Simulation summary

* alpha-quartz SiO2 (space group P3221), As on Si's site next to C on Si's site, charge +1: r²SCAN q$_{Bader}$(Si) for one atom 4.9 Å from the defect center 3.23 e